Calculated properties

Compound; Space group; Theory; Result
YAuSnTe₃; Pnma; r2SCAN+rVV10; "electrons per atom (filled shells, Te 5s) 1.8; band centre from the valence band top (filled shells, Te 5s) -11.34 eV; electrons per atom (filled shells, Te 5p) 4.5; band centre from the valence band top (filled shells, Te 5p) -2.74 eV"
Zr₃Ni₆Zn₂; Im3̄m; r²SCAN; "electrons per atom (filled shells, Zr 4d) 3.2; band centre from the Fermi level (filled shells, Zr 4d) -2.37 eV; electrons per atom (filled shells, Ni 3d) 8.9; band centre from the Fermi level (filled shells, Ni 3d) -2.24 eV; electrons per atom (filled shells, Zn 3d) 9.9; band centre from the Fermi level (filled shells, Zn 3d) -7.43 eV"
AlMoSbO₆; P3̄1c; r²SCAN; "electrons per atom (filled shells, Sb 5p) 1.1; band centre from the valence band top (filled shells, Sb 5p) -6.68 eV; electrons per atom (filled shells, O 2p) 5.0; band centre from the valence band top (filled shells, O 2p) -4.67 eV"
YAgS2; P2/m; r²SCAN; "electrons per atom (filled shells, Ag 4d) 9.8; band centre from the valence band top (filled shells, Ag 4d) -3.08 eV; electrons per atom (filled shells, Y 4d) 1.8; electrons per atom (filled shells, S 3p) 4.9; band centre from the valence band top (filled shells, S 3p) -2.43 eV"
Hf3Mn4P4; Immm; r²SCAN; "electrons per atom (filled shells, Hf 5d) 3.3; band centre from the Fermi level (filled shells, Hf 5d) -3.37 eV; electrons per atom (filled shells, Mn 3d) 5.9; band centre from the Fermi level (filled shells, Mn 3d) -2.45 eV; electrons per atom (filled shells, P 3p) 3.8; band centre from the Fermi level (filled shells, P 3p) -5.07 eV"
K₄CrBr₆; C2/c; r2SCAN+U+rVV10; "electrons per atom (filled shells, K 3p) 6.0; band centre from the valence band top (filled shells, K 3p) -13.59 eV; electrons per atom (filled shells, Cr 3d) 4.6; band centre from the valence band top (filled shells, Cr 3d) -1.99 eV; electrons per atom (filled shells, Br 4p) 5.7; band centre from the valence band top (filled shells, Br 4p) -2.83 eV"
HfTi₂Ni₃PdAs₄; Pm; r²SCAN; "electrons per atom (filled shells, Hf 5d) 3.2; band centre from the Fermi level (filled shells, Hf 5d) -3.41 eV; electrons per atom (filled shells, Ti 3d) 2.9; band centre from the Fermi level (filled shells, Ti 3d) -2.31 eV; electrons per atom (filled shells, Ni 3d) 8.9; band centre from the Fermi level (filled shells, Ni 3d) -2.36 eV"
Ba₃YRh₂O₉; P3̄m1; r²SCAN; "electrons per atom (filled shells, O 2p) 5.0; band centre from the Fermi level (filled shells, O 2p) -3.05 eV"
La₁₂MgNi₆; Im3̄; r²SCAN; "electrons per atom (filled shells, La 5d) 2.3; band centre from the Fermi level (filled shells, La 5d) -1.51 eV; electrons per atom (filled shells, La 4f) 0.2; band centre from the Fermi level (filled shells, La 4f) -1.40 eV; electrons per atom (filled shells, Ni 3d) 8.8; band centre from the Fermi level (filled shells, Ni 3d) -2.10 eV"
Cs₃RbCu₂P₂; Pm; r2SCAN+rVV10; "electrons per atom (filled shells, Cs 5p) 5.9; band centre from the valence band top (filled shells, Cs 5p) -10.12 eV; electrons per atom (filled shells, Rb 4p) 6.0; band centre from the valence band top (filled shells, Rb 4p) -12.77 eV; electrons per atom (filled shells, Cu 3d) 9.8; band centre from the valence band top (filled shells, Cu 3d) -2.29 eV"
HfZrMnRh; P4mm; r²SCAN; "electrons per atom (filled shells, Hf 5d) 3.0; band centre from the Fermi level (filled shells, Hf 5d) -2.54 eV; electrons per atom (filled shells, Zr 4d) 3.0; band centre from the Fermi level (filled shells, Zr 4d) -2.43 eV; electrons per atom (filled shells, Mn 3d) 6.0; band centre from the Fermi level (filled shells, Mn 3d) -1.31 eV"
Pd₄Cu₃Al₂; P3̄m1; r²SCAN; "electrons per atom (filled shells, Pd 4d) 9.4; band centre from the Fermi level (filled shells, Pd 4d) -3.58 eV; electrons per atom (filled shells, Cu 3d) 9.8; band centre from the Fermi level (filled shells, Cu 3d) -2.73 eV; electrons per atom (filled shells, Al 3p) 2.2; band centre from the Fermi level (filled shells, Al 3p) -4.09 eV"
Cs₂CrTe₃O₁₂; R3̄m; r²SCAN; "electrons per atom (filled shells, Cs 5p) 6.0; band centre from the valence band top (filled shells, Cs 5p) -6.42 eV; electrons per atom (filled shells, Cr 3d) 3.9; band centre from the valence band top (filled shells, Cr 3d) -3.04 eV; electrons per atom (filled shells, Te 5s) 0.7; band centre from the valence band top (filled shells, Te 5s) -10.72 eV"
CsRbPdSe₂; Imm2; r2SCAN+rVV10; "electrons per atom (filled shells, Se 4p) 4.9; band centre from the valence band top (filled shells, Se 4p) -2.15 eV"
EuCu₄Ga; Cmmm; r²SCAN; "electrons per atom (filled shells, Eu 5d) 2.1; band centre from the Fermi level (filled shells, Eu 5d) -2.87 eV; electrons per atom (filled shells, Eu 4f) 6.8; band centre from the Fermi level (filled shells, Eu 4f) -0.33 eV; electrons per atom (filled shells, Cu 3d) 9.7; band centre from the Fermi level (filled shells, Cu 3d) -3.13 eV"
C₁₃H₁₆O₄S; P2₁; r2SCAN+rVV10; "electrons per atom (filled shells, C 2p) 2.9; band centre from the valence band top (filled shells, C 2p) -4.38 eV; electrons per atom (filled shells, H 1s) 0.7; band centre from the valence band top (filled shells, H 1s) -5.29 eV; electrons per atom (filled shells, O 2p) 4.6; band centre from the valence band top (filled shells, O 2p) -3.14 eV"
Sc2Zr4In3N3; C2/c; r²SCAN; "electrons per atom (filled shells, Sc 3d) 1.7; band centre from the Fermi level (filled shells, Sc 3d) -2.47 eV; electrons per atom (filled shells, Zr 4d) 2.7; band centre from the Fermi level (filled shells, Zr 4d) -2.72 eV; electrons per atom (filled shells, In 5s) 1.2; band centre from the Fermi level (filled shells, In 5s) -5.54 eV"
Ca3Mn2Ge3O12; I41/a; r2SCAN+U; "electrons per atom (filled shells, O 2p) 5.1; band centre from the valence band top (filled shells, O 2p) -3.32 eV"
TiNbIn₂; P4/mmm; r²SCAN; "electrons per atom (filled shells, In 5p) 2.3; band centre from the Fermi level (filled shells, In 5p) -3.41 eV"
CsGaO2; Pbca; r²SCAN; "electrons per atom (filled shells, O 2p) 5.1; band centre from the valence band top (filled shells, O 2p) -1.28 eV"
Ti₈TaNb₆; R3̄; r²SCAN; "electrons per atom (filled shells, Ti 3d) 2.9; band centre from the Fermi level (filled shells, Ti 3d) -1.18 eV; electrons per atom (filled shells, Ta 5d) 4.1; band centre from the Fermi level (filled shells, Ta 5d) -1.71 eV; electrons per atom (filled shells, Nb 4d) 4.4; band centre from the Fermi level (filled shells, Nb 4d) -1.65 eV"
LaPtGe₂; Immm; r²SCAN; "electrons per atom (filled shells, La 5d) 2.2; band centre from the Fermi level (filled shells, La 5d) -2.94 eV; electrons per atom (filled shells, La 4f) 0.2; band centre from the Fermi level (filled shells, La 4f) -2.01 eV; electrons per atom (filled shells, Pt 5d) 8.9; band centre from the Fermi level (filled shells, Pt 5d) -3.96 eV"
Zr₄Ta₂Al₃C₃; C2/c; r²SCAN; "electrons per atom (filled shells, Zr 4d) 3.0; band centre from the Fermi level (filled shells, Zr 4d) -2.57 eV; electrons per atom (filled shells, Ta 5d) 3.8; band centre from the Fermi level (filled shells, Ta 5d) -2.90 eV; electrons per atom (filled shells, Al 3p) 2.3; band centre from the Fermi level (filled shells, Al 3p) -2.48 eV"
LaPd2Al4; Pnma; r²SCAN; "electrons per atom (filled shells, La 5d) 2.2; band centre from the Fermi level (filled shells, La 5d) -2.02 eV; electrons per atom (filled shells, La 4f) 0.1; band centre from the Fermi level (filled shells, La 4f) -1.61 eV; electrons per atom (filled shells, Pd 4d) 9.3; band centre from the Fermi level (filled shells, Pd 4d) -4.03 eV"
MnSnF₆; R3̄; r2SCAN+U; "electrons per atom (filled shells, F 2p) 5.7; band centre from the valence band top (filled shells, F 2p) -4.21 eV"
La2AlCrS6; P21/c; r²SCAN; "electrons per atom (filled shells, S 3p) 4.7; band centre from the valence band top (filled shells, S 3p) -2.27 eV"
Ca2Rh4GaAs3; P-4m2; r²SCAN; "electrons per atom (filled shells, Rh 4d) 8.4; band centre from the Fermi level (filled shells, Rh 4d) -2.87 eV; electrons per atom (filled shells, Ga 4s) 1.3; band centre from the Fermi level (filled shells, Ga 4s) -6.97 eV; electrons per atom (filled shells, Ga 4p) 2.2; electrons per atom (filled shells, As 4s) 1.6"
Eu3Ga4Ge6; C2/m; r²SCAN; "electrons per atom (filled shells, Eu 5d) 1.6; band centre from the Fermi level (filled shells, Eu 5d) -3.93 eV; electrons per atom (filled shells, Eu 4f) 6.9; band centre from the Fermi level (filled shells, Eu 4f) -0.42 eV; electrons per atom (filled shells, Ga 4s) 1.0; band centre from the Fermi level (filled shells, Ga 4s) -7.15 eV"
Hf3Pd4Sb4; I-42m; r²SCAN; "electrons per atom (filled shells, Hf 5d) 2.9; band centre from the valence band top (filled shells, Hf 5d) -2.67 eV; electrons per atom (filled shells, Pd 4d) 9.2; band centre from the valence band top (filled shells, Pd 4d) -4.00 eV; electrons per atom (filled shells, Sb 5s) 1.5; band centre from the valence band top (filled shells, Sb 5s) -9.78 eV"
BiGaSe₃; Ama2; r2SCAN+rVV10; "electrons per atom (filled shells, Bi 6s) 2.0; band centre from the valence band top (filled shells, Bi 6s) -10.01 eV; electrons per atom (filled shells, Bi 6p) 2.3; electrons per atom (filled shells, Ga 4s) 1.1; band centre from the valence band top (filled shells, Ga 4s) -7.05 eV; electrons per atom (filled shells, Ga 4p) 1.7"
BaTb₂S₄; Pnma; r2SCAN+rVV10; "electrons per atom (filled shells, Ba 5p) 6.0; band centre from the valence band top (filled shells, Ba 5p) -11.94 eV; electrons per atom (filled shells, Tb 5d) 1.8; electrons per atom (filled shells, S 3p) 4.9; band centre from the valence band top (filled shells, S 3p) -1.70 eV"
Na2Cu3Ge4O12; P-1; r2SCAN+U; "electrons per atom (filled shells, Cu 3d) 9.2; band centre from the valence band top (filled shells, Cu 3d) -3.22 eV; electrons per atom (filled shells, Ge 4s) 0.5; band centre from the valence band top (filled shells, Ge 4s) -7.81 eV; electrons per atom (filled shells, Ge 4p) 1.0; band centre from the valence band top (filled shells, Ge 4p) -4.65 eV"